First-principles data

Q: What does ωB97M-V//r²SCAN+rVV10 give for the reaction Mn* + Cl* + NH3(g) → Mn(NH2)* + HCl(g) at a top Mn atom (originally bonded to 5 Cl) on MnCl2(10-14) (1.58 nm² slab cell) (remark: not checked against measurements)?
A: The reaction energy of the ligand's uptake is 0.97 eV.

Q: What does HSE06-D3(BJ)//r²SCAN+rVV10 give for the reaction Zr* + TMEDA(g) → Zr(TMEDA)* (TMEDA = tetramethylethylenediamine) at a top Zr atom (originally bonded to 6 F; already out on the surface, 6.4 Å from its lattice site) on fluorinated m-ZrO2(-111) with 18.0 F/nm² (restructured surface, 1.33 nm² supercell) (remark: not checked against measurements; the surface has many rebuilt forms, and lower ones may exist; the surface is metastable, as it has a lower form)?
A: The reaction energy of the ligand's uptake is -2.49 eV.

Task: estimate the RPBE//r²SCAN+rVV10 result for the reaction YBr2* + F* + SiBr4(g) → YBr3* + SiFBr3(g) at a top Y atom (originally bonded to 8 F) on YF3(010) (1.66 nm² slab cell) (remark: not checked against measurements).
Answer: reaction energy of the ligand's uptake -0.04 eV

Q: What does RPBE//r²SCAN+rVV10 give for the reaction Ga* + F* + HCOOH(g) → Ga(HCOO)* + HF(g) at a top Ga atom (originally bonded to 5 F) on amorphous-phase GaF3 (1.39 nm² slab cell) (remark: not checked against measurements; one site of one small amorphous model)?
A: The reaction energy of the ligand's uptake is 0.19 eV.

Task: estimate the rev-vdW-DF2//r²SCAN+rVV10 result for the reaction ZrH3* + F* + H2(g) → ZrH4* + HF(g) at a top Zr atom (originally bonded to 6 F) on amorphous ZrF4 (1.39 nm² cell) (remark: not checked against measurements; one site of one small amorphous model).
Answer: reaction energy of the ligand's uptake 2.02 eV

Task: estimate the r²SCAN+rVV10 result for the reaction Al(dmae)2* + F* + Hdmae(g) → Al(dmae)3* + HF(g) (dmae = 2-dimethylaminoethoxide) at a top Al atom (originally bonded to 5 F) on (01-12) surface of α-AlF3 at its pentacoordinate site (1.92 nm² slab cell) (remark: not checked against measurements; a state may be metastable; crowded by its periodic images).
Answer: reaction energy of the ligand's uptake 0.15 eV

Q: What does ωB97M-V//r²SCAN+rVV10 give for the reaction Zn(CH3)* + F* + CH4(g) → Zn(CH3)2* + HF(g) at a top Zn atom (originally bonded to 5 F) on ZnF2(101) (1.32 nm² cell) (remark: not checked against measurements; a state may be metastable)?
A: The reaction energy of the ligand's uptake is 2.20 eV.

Q: What does ωB97M-V//r²SCAN+rVV10 give for the reaction Sc(SCH3)* + F* + CH3SH(g) → Sc(SCH3)2* + HF(g) at a top Sc atom (originally bonded to 5 F) on 5-fold site on the ScF3(100) surface (1.62 nm² slab cell) (remark: not checked against measurements; a state may be metastable; includes a rearrangement of the surface)?
A: The reaction energy of the ligand's uptake is 0.82 eV.